Computed values

* Sn2AsTe in R-3m: MACE-MPA-0 (machine-learned potential) (remark: without LO-TO splitting) highest Γ-point phonon frequency 127 cm-1